orthorhombic Ga2In2PAs2Sb [Pmm2], uniaxially strained by -1.6% along [001] / DFT-PBEsol / lattice constant a 4.212 Å / lattice constant b 8.440 Å / lattice constant c 5.844 Å / density 5.370 g/cm³ / mean distance to the nearest neighbour 2.501 Å / shortest distance from As to its first shell of neighbours 2.490 Å
B1 scandium phosphide / DFT-PBEsol / density 3.492 g/cm³ / mean distance to the nearest neighbour 2.623 Å / lattice constant a 5.247 Å / mean distance from the P site to its 6 nearest neighbours 2.623 Å; vs measured: density = 3.365 g/cm³ (NaCl type, powder, x-ray density), a = 5.313 Å (NaCl type, powder)
Pd3Sn2Sb2 [Cm] / PET-OMat-S (machine-learned potential) (remark: without LO-TO splitting) / highest zone-center phonon frequency 183 cm-1
trigonal lithium niobate, uniaxially strained by -2% along [11-20] / HSE06@PBE / calculated smallest direct gap 5.411 eV; vs measured: unstrained LiNbO3 (R3c): smallest direct gap = 3.9 eV (single crystal, 298 K, direct transition)
Mo2Te3S, 2D sheet, biaxial in-plane strain ε = +4.8% / DFT (r2SCAN) (remark: without LO-TO splitting) / highest zone-center phonon frequency 354 cm-1
InAl5Te3Se3, 2D sheet, biaxial in-plane strain ε = +4% / DFT-PBEsol (remark: doubtful) / ionization energy 5.30 eV
orthorhombic NbTaAsP [Imm2], ε_biax = +2% in the (001) plane / PET-MAD-S 1.6 (machine-learned potential) / volume 17.0 Å³/atom
Bi3SbSeSTe4, 2D sheet / PBE0@PBE / calculated smallest direct gap 2.277 eV
trigonal Al3Ga2ScN6 [P3m1] / MACE-MPA-0 (machine-learned potential) / bulk modulus 164 GPa
InAlO3 [Imma], +1% biaxial strain in the (010) plane / HSE06@PBE / calculated smallest direct gap 3.169 eV
trigonal AlGaPSb [P3m1] / DFT-PBE / formation energy -0.28 eV/atom
orthorhombic HgSrPBr [Pmm2], uniaxially strained by -1% along [010] / MACE-MPA-0+D3(BJ) (machine-learned potential) / volume 30.3 Å³/atom
orthorhombic Ti2MnO5 [Cmcm] / PBE+U / largest spin moment on one atom 4.570 μB
CrMoC2 [R-3m], +1% biaxial strain in the (0001) plane / MACE-MPA-0 (machine-learned potential) / energy relative to the unstrained cell 2.695 meV/atom / mean in-plane stress, positive in tension 4.537 GPa
trigonal HfSSe [P3m1], uniaxially strained by +4.5% along [0001] / optB88-vdW / calculated smallest direct gap 1.669 eV
Ta5WN6 [Pmm2] / DFT-PBEsol / volume 10.5 Å³/atom